First-principles data

With r²SCAN, we obtain for cubic TiNb3C4 (#221) (at the lattice parameters of Nb3CrC4) an average nearest-neighbour interatomic distance of 2.215 angstrom and a mean bond length between the Ti site and its 6 nearest neighbours of 2.215 angstrom.